Simulation summary

| Crystal | Symmetry | Case | Method | Result | experiment |
|---|---|---|---|---|---|
| TiF₂Br₂ | Cmmm, orthorhombic | -0.8% biaxial strain in the (010) plane | MACE-MPA-0+D3(BJ) (machine-learned potential) | min. optical phonon freq. at Γ (imag. as negative) 56.85 cm-1 | - |
| SrB₆ | Pm3̄m, cubic | - | CHGNet 0.3.0 (machine-learned potential) | min. optical phonon freq. at Γ (imag. as negative) 145.3 cm-1 | - |
| AgCuCl₂ | P3m1, trigonal | - | DFT (LDA) | min. optical phonon freq. at Γ (imag. as negative) 24.16 cm-1 | - |
| wurtzite LiF | - | +1% biaxial strain in the (0001) plane | DFT-PBEsol | min. optical phonon freq. at Γ (imag. as negative) 153.3 cm-1; one-third of the trace of the high-frequency dielectric tensor 1.904; directionally averaged long-wavelength refractive index 1.380; birefringence Δn (n_e − n_o) 0.006 | unstrained LiF (Fm-3m): electronic permittivity 1.9 (table mostly at 300 K), refractive index 1.39 (visible spectrum) |
| rhombohedral Sb | - | - | DFT (r2SCAN) | min. optical phonon freq. at Γ (imag. as negative) 111.0 cm-1 | - |
| SnSi₃ | Fmm2, orthorhombic | +3.6% shear strain between [100] and [001] | DFT (LDA) | min. optical phonon freq. at Γ (imag. as negative) 97.15 cm-1 | - |
| MgHgS₂ | R3m, rhombohedral | -2.4% uniaxial strain along [11-20], other dimensions held | DFT (LDA) | min. optical phonon freq. at Γ (imag. as negative) 39.16 cm-1 | - |
| WMo | Cmme, orthorhombic | - | DFT-PBEsol | min. optical phonon freq. at Γ (imag. as negative) 104.4 cm-1 | - |
| antifluorite Mg2Sn | Fm-3m | at 0.5 GPa | DFT (LDA) | min. optical phonon freq. at Γ (imag. as negative) 199.8 cm-1 | - |
| CuZn₂GaS₄ | I4̄2m, tetragonal | -1% uniaxial strain along [001] | DFT-PBEsol | min. optical phonon freq. at Γ (imag. as negative) 85.64 cm-1 | - |
| LaCuOTe | P4/nmm, tetragonal | - | DFT-PBEsol | min. optical phonon freq. at Γ (imag. as negative) 23.68 cm-1 | - |
| SnZnSeTe | R3m, rhombohedral | - | PET-OMAD-S (machine-learned potential) | min. optical phonon freq. at Γ (imag. as negative) 64.19 cm-1 | - |